Simulation summary

LiSbF6(01-12) slab (No. 148) | r2SCAN+rVV10 | ionization potential 10.9 eV
La2FeTiAsN3(001) slab (No. 129) | r²SCAN | ionization potential 2.8 eV
Y2CdS4(001) slab (No. 119) | r2SCAN+rVV10 | ionization potential 6.2 eV
orthorhombic BaSi2(001) slab | r²SCAN | ionization potential 3.3 eV
LiGeTe2(10-1) slab (No. 10) | r2SCAN+rVV10 | ionization potential 4.5 eV
In6IrO12(0001) slab (No. 148) | r²SCAN | ionization potential 6.5 eV
AgZnGaSe3(010) slab (No. 8) | r2SCAN+rVV10 | ionization potential 5.8 eV
chalcopyrite AgInS2(110) slab | r2SCAN+rVV10 | ionization potential 6.1 eV
CaC2(12-1) slab (No. 2) | r²SCAN | ionization potential 3.2 eV
ZrTaN3(111) slab (No. 73) | r²SCAN | ionization potential 5.5 eV
MgPo(10-10) slab (No. 186) | r²SCAN | ionization potential 5.7 eV
CuZnGaS3 (C2221), (101) surface | r²SCAN | ionization potential 5.6 eV
La2MoO6 (P21/c), (110) surface | r²SCAN | ionization potential 6.3 eV
ilmenite AgSbO3 (R-3), (0001) surface | r²SCAN | ionization potential 5.6 eV
Ga3AlO6(010) slab (No. 2) | r²SCAN | ionization potential 7.2 eV
KTlBr4 (P212121), (101) surface | r2SCAN+rVV10 | ionization potential 6.7 eV